DFT results

HSE06 gives Ir2CuZn3 (Cmmm) a mean atomic volume of 13 A^3/atom.